Calculated properties

r²SCAN gives Os3MgK2O12 (R-3m, no. 166) a nearest-neighbour bond length d(Os–O) of 1.78 Å, a nearest-neighbour bond length d(Mg–O) of 2.02 Å and a nearest-neighbour bond length d(K–O) of 2.92 Å.
r²SCAN gives AuAsF6 (F-43m, no. 216) a nearest-neighbour bond length d(As–F) of 1.74 Å and a nearest-neighbour bond length d(Au–F) of 2.77 Å.
r²SCAN gives Au4Mg3 (I4/mmm, no. 139) a nearest-neighbour bond length d(Mg–Au) of 2.77 Å.
r²SCAN gives Au4TiSc5 (P4/mmm, no. 123) a nearest-neighbour bond length d(Sc–Au) of 2.92 Å and a nearest-neighbour bond length d(Sc–Ti) of 3.05 Å.
r2SCAN+rVV10 predicts that NpCs2O2S2 (C2/m, no. 12) has a nearest-neighbour bond length d(Np–O) of 1.81 Å, a nearest-neighbour bond length d(Np–S) of 2.71 Å and a nearest-neighbour bond length d(Cs–O) of 3.02 Å.
r²SCAN predicts that CoMn3Mo2 (R-3m, no. 166) has a nearest-neighbour bond length d(Mn–Co) of 2.39 Å, a Mn–Mn nearest-neighbor distance of 2.39 Å and a nearest-neighbour bond length d(Mo–Mn) of 2.80 Å.
r²SCAN predicts that Pu2UCa3N6 (C2/m, no. 12) has a nearest-neighbour bond length d(U–N) of 2.30 Å, a nearest-neighbour bond length d(Pu–N) of 2.41 Å and a nearest-neighbour bond length d(Ca–N) of 2.54 Å.
r²SCAN gives In4MgSr5 (P4/mmm, no. 123) a nearest-neighbour bond length d(Sr–In) of 3.49 Å and a nearest-neighbour bond length d(Sr–Mg) of 3.63 Å.
r²SCAN gives Ag2CoY3 (Cmmm, no. 65) a nearest-neighbour bond length d(Y–Co) of 2.96 Å and a nearest-neighbour bond length d(Y–Ag) of 3.04 Å.
r2SCAN+rVV10 gives Zn2(O2)F4 (C2/m) an O–O nearest-neighbor distance of 1.20 Å and a nearest-neighbour bond length d(Zn–F) of 2.04 Å.
r2SCAN+U+rVV10 predicts that WTl2RbCl8 (P2/m, no. 10) has a nearest-neighbour bond length d(W–Cl) of 2.29 Å, a nearest-neighbour bond length d(Tl–Cl) of 2.88 Å and a nearest-neighbour bond length d(Rb–Cl) of 3.34 Å.
r²SCAN gives Ni4Ca2Ge3P (P4mm, no. 99) a nearest-neighbour bond length d(Ni–P) of 2.26 Å, a nearest-neighbour bond length d(Ni–Ge) of 2.34 Å, a nearest-neighbour bond length d(Ca–Ni) of 3.06 Å and a nearest-neighbour bond length d(Ca–Ge) of 3.10 Å.